Simulation summary

WMnAg₂O₆ [R3] by mBEEF -> m$_e$* 2.80 mₑ
C4H10Se [P21], at 4 GPa by LDA -> m$_e$* 0.85 mₑ
Sn$_2$Ta$_2$O$_7$ [C2/m] by PBEsol -> m$_e$* 1.30 mₑ
MgLa$_2$HfO$_6$ [R-3] by LDA -> m$_e$* 2.02 mₑ
C$_5$H$_{13}$Cl$_3$N$_2$Zn [P2$_1$] by r2SCAN+D3(BJ) -> m$_e$* 1.15 mₑ
Al$_3$VO$_7$ [R3m] by HSE06 (remark: doubtful) -> m$_e$* 5.22 mₑ
ZnS [P6$_3$mc] by r2SCAN -> m$_e$* 0.20 mₑ [experiment: ZnS (phase not stated): electron mass 0.28 m_e (at Γ)]
TiS3 [P21/m] by rev-vdW-DF2 (remark: doubtful: the gap is so narrow that the bands may be inverted) -> m$_e$* 0.84 mₑ
CaBiSe2Br [C2/m], -0.75% biaxial strain in the (001) plane by N12 -> m$_e$* 0.30 mₑ
Na$_4$In$_4$As$_3$P [P1] by HSE06 (remark: doubtful) -> m$_e$* 0.13 mₑ
C$_{20}$F$_{18}$ [C2] by HSE06+D3 (remark: doubtful) -> m$_e$* 8.63 mₑ
Zr2TiS4Se2 [P3m1] by AK13 -> m$_e$* 0.70 mₑ
WSSe [P-6m2], +1% biaxial strain in the (0001) plane by GFN1-xTB (tight binding) (remark: doubtful: it relaxed to a cell whose proportions differ from the given one's by over 8%) -> m$_e$* 0.56 mₑ
NaAlSe$_2$ [I-42d], +0.8% uniaxial strain along [110] by HSE06 -> m$_e$* 0.23 mₑ
Ge$_4$H$_8$N$_2$S$_2$ [C2/c] by HSE06 -> m$_e$* 0.60 mₑ
InBN$_2$ [P3m1], on the lattice of GaBN2 by PBEsol -> m$_e$* 0.31 mₑ